First-principles data

Within r²SCAN, RbBaHfTaO₆ in Cmcm, No. 63 is found to have a density of 7.55 g/cm³, an energy above competing phases of 53 meV/atom and a cohesive energy of 6.64 eV/atom. TlSe2 in I4/mcm was studied in r2SCAN+rVV10 (remark: with most of the surface rearranged), where its mean surface energy of the equilibrium shape equals 0.29 J/m², its flatness of the equilibrium shape equals 1, its elongation of the equilibrium shape equals 1.09, its sphericity of the equilibrium shape equals 0.92 and its formation energy of a 5 nm particle equals -0.144 eV per atom. NiTi7V7O24(PO4) in P1 was studied in r2SCAN+U, where its bulk modulus equals 134 GPa. Within r²SCAN, BaSrSc8Ru6Sb2 in P4mm is found to have a net moment of 0.0 μB per atom. Within r²SCAN, a neutral vacant aluminum site in Mo₇Al₆B₂₈ in P6/m, No. 175 (Al-rich limit) is found to have a defect formation energy of -0.1 eV. Within r²SCAN, the (130) surface of Hg2Nb2O7 in Ima2 is found to have a surface energy of 0.9 J/m². Within GGA-PBEsol, Ta₉Sn₃N₄ in P-31m, No. 162 is found to have a density of 13.58 g/cm³, an energy above competing phases of 89 meV/atom and a states at Fermi level of 0.33 per eV per atom. Within r²SCAN, Ti₄V₂Ga₂Ge₄C₃ in C2, No. 5 is found to have a volume of 14 Å³ per atom. MgW2N4 in R-3m was studied in r2SCAN+rVV10, where its shear modulus equals 94.7 GPa and its Young's modulus equals 240 GPa. Within r2SCAN+rVV10, InAlSiTe₄ in I222, No. 23 is found to have a net moment of 0.0 μB per atom. CsTi₃Bi₄Se in P6/mmm, No. 191 was studied in r2SCAN+rVV10, where its shear modulus equals 17 GPa and its Young's modulus equals 42 GPa. Within r²SCAN, Sm₄Ni₆Si₆I in P-4m2, No. 115 is found to have an energy of formation of -0.9 eV per atom. Within r²SCAN, the (113) surface of ThPt5Si in P4/mmm is found to have a work function of 4.7 eV. Within HSE, Mg7Zn8AlOF31 in Cm is found to have a computed band gap of 5.0 eV. WTe in P6₃/m, No. 176 was studied in r2SCAN+rVV10, where its net moment equals 0.0 μB per atom. Within r²SCAN, Zn₂GaVN₄ in Pbca, No. 61 is found to have a shear modulus of 71 GPa and a Young's modulus of 187 GPa.